formula & system & theory & remark & decadic logarithm of the forward rate coefficient in s⁻¹ at 200 °C & decadic logarithm of the forward rate coefficient in s⁻¹ at 300 °C & decadic logarithm of the forward rate coefficient in s⁻¹ at 400 °C \\
\hline
reaction Ni(tmeda)Cl2* → Ni(tmeda)Cl* + Cl* on Ni/Si-terminated NiSi(111) precovered with 2.6 N(CH3)2 per nm² & 1.54 nm² cell, tmeda: tetramethylethylenediamine & harmonic transition-state theory on rev-vdW-DF2 & this method missed its lab check on clean surfaces' barriers; an adsorbed state may be short-lived; the barrier may be too high, as the path starts above the reactants' lowest state; may be too fast, as any rise to the separated fragments isn't counted & 6.6 & 7.6 & 8.4 \\